DFT results

| Compound | System | Theory | Remark | Reaction energy at infinite separation of the adsorbed species [eV] |
|---|---|---|---|---|
| the reaction H2O* + Cl* → HCl* + OH* on Ru(0001) precovered with 5.9 Cl per nm² | 1.02 nm² cell | rev-vdW-DF2 | not checked against measurements | 1.23 |
| surface reaction N₂H₄(ads) → 2 NH₂(ads) on Rh(111) with 1.3 preadsorbed Cp ligands per nm² | 1.57 nm² cell | RPBE//rev-vdW-DF2 | not checked against measurements | -1.30 |